{"formula": "Cu2 Li2 O6 Te1", "sg": "C2/m, monoclinic", "xc": "r2SCAN+D3(BJ)-ATM", "largest local spin magnetic moment μ_spin [Bohr magnetons]": 0.653}
{"formula": "CrRh2Te4", "sg": "C2/m", "case": "(110) surface, 7.5 Å film", "xc": "HISS", "remark": "doubtful: this k-mesh is coarse for a metal", "vacuum work function [eV]": 5.08}
{"formula": "Ge12 La1 Pt4", "sg": "Im-3, cubic", "xc": "rev-vdW-DF2", "average DOS within approximately ±0.4 eV of the Fermi level [states/eV per atom]": 0.454}
{"formula": "CsRb3F8", "sg": "Immm", "xc": "HISS+SOC", "remark": "doubtful: the average over energy may be far from the value at the Fermi level itself, and can even change the other way", "average DOS within approximately ±0.4 eV of the Fermi level [states/eV per atom]": 0.693}
{"formula": "Ag3 Pd12 V1", "sg": "P4/mmm, tetragonal", "case": "neutral Ag vacancy (Vac_Ag) (site 2 of 2), 32-atom cell, from the pure elements", "xc": "MS-PBEl", "remark": "doubtful: it includes the strain energy of another functional's geometry", "E_form [eV]": 1.49}
{"formula": "Mg5Zn", "sg": "P-6m2", "xc": "PBEsol", "formation energy [eV atom⁻¹]": 0.01}
{"formula": "Bi1 La1 O4", "sg": "C2/c, monoclinic", "xc": "MACE-MPA-0 (machine-learned potential)", "cell volume per atom [Å³/atom]": 15.3}
{"formula": "magnesium boronitride", "sg": "P4/mmm, tetragonal", "case": "Mg-site Re (Re_Mg) (4-fold site), 1 in 24", "xc": "PBEsol", "remark": "doubtful", "substitution energy E_sub [eV]": 3.70}
{"formula": "As1 Mn1 O8 Y2", "sg": "I-4m2, tetragonal", "xc": "RS-DDH", "calculated maximum bandgap in the neighbourhood of the Fermi energy [eV]": 3.901, "calculated gap between the highest occupied and lowest unoccupied levels [eV]": 3.901, "largest local spin magnetic moment μ_spin [Bohr magnetons]": 1.608}
{"formula": "MnGe", "sg": "P6/mmm", "case": "(10-10) surface, 15.9 Å film", "xc": "r2SCAN+rVV10", "average DOS within approximately ±0.2 eV of the Fermi level [states/eV per atom]": 0.397, "spin polarization near the Fermi level [%]": -7.58, "largest local spin magnetic moment μ_spin [Bohr magnetons]": 3.161}
{"formula": "TaCo3", "sg": "I4/mmm", "case": "(100) surface, 3.6 Å film", "xc": "HSE06", "average DOS within approximately ±0.2 eV of the Fermi level [states/eV per atom]": 0.318, "spin polarization near the Fermi level [%]": 29.97, "largest local spin magnetic moment μ_spin [Bohr magnetons]": 1.836}
{"formula": "Co5 Ir1 Sc6", "sg": "C2/m, monoclinic", "case": "Co-site Pt (Pt_Co) (site 1 of 3), 1 in 15", "xc": "PBEsol", "average DOS within approximately ±0.4 eV of the Fermi level [states/eV per atom]": 0.505, "spin polarization near the Fermi level [%]": 10.33, "largest local spin magnetic moment μ_spin [Bohr magnetons]": 0.333}
{"formula": "Al1 Ga1 In1 N3", "sg": "Pmn2_1, orthorhombic", "xc": "HSE06", "Al–neighbour distance averaged over the 4 closest atoms [angstrom]": 1.901}
{"formula": "Cl6 K2 S1", "sg": "Fm-3m, cubic", "xc": "PBEsol", "total (electronic + ionic) dielectric constant": 10.1}
{"formula": "C1 N2 V1 W2", "sg": "P-6m2, hexagonal", "case": "neutral vanadium vacancy (Vac_V), 24-atom cell, from the pure elements", "xc": "r2SCAN", "E_form [eV]": 2.68}
{"formula": "Mo1 Ta5", "sg": "Cmmm, orthorhombic", "xc": "N12", "calculated energy gap [eV]": 0.00}